DFT results

| Crystal | Case | Method | Volume per cation site [Å³] |
|---|---|---|---|
| antipolar orthorhombic (Pbca) HfO2 with N on 3.12% of the anion sites and F on 3.12% of the anion sites | no external stress, supercell composition Hf$_{32}$O$_{60}$N$_{2}$F$_{2}$ | r2SCAN+rVV10 | 33.05 |